Crystal & Symmetry & Case & Method & Remark & Result \\
\hline
(100)-oriented CoNiGeSi surface & P2$_{1}$ & 4.6 Å thick & r2SCAN+rVV10 & - & density of states within about 0.2 eV of the Fermi energy 0.643 states/eV per atom \\
(11-20)-oriented ordered GaTe$_{0.5}$Se$_{0.5}$ surface & R-3m & 7.9 Å thick & PBE+D3(BJ) & doubtful & density of states within about 0.2 eV of the Fermi energy 0.452 states/eV per atom \\
TiTa$_{3}$Nb$_{2}$C$_{3}$ & Cm & neutral missing C atom (VC) (next to 1 Nb and 5 Ta), simulation box of 27 atoms & r2SCAN & - & average outward displacement of the defect's nearest neighbors 0.046 Å; maximum atomic displacement in the host lattice 0.063 Å \\
CdCl2-type nickel chloride & R-3m & free-standing 2D crystal, 1 monolayer & rev-vdW-DF2 & - & maximum site-projected spin moment 1.424 μB \\